First-principles data

initially bare wurtzite ZnO(10-10), then modified (O replaced by 2 Cl: 4.5 per nm²), recoil ejection of ZnCl from the surface, kick along the outward normal to the group ZnCl as a whole with ligands that it shared with its neighbours, which has 1 Zn-O, 2 Zn-Cl and 1 Cl-Zn bonds to the surface and whose Zn lies 1.23 Å below the highest atom, 1.34 nm² cell at 0 K by r2SCAN -> length of its Zn-O bond to the surface (before the kick) 1.94 Å, mean length of its Zn-Cl bonds to the surface (before the kick) 2.35 Å, length of its Cl-Zn bond to the surface (before the kick) 2.36 Å, Zn-Cl bond length within the group (before the kick) 2.21 Å, total Bader charge of the group (before the kick) 0.60 e, Bader charge of the kicked Zn (before the kick) 1.19 e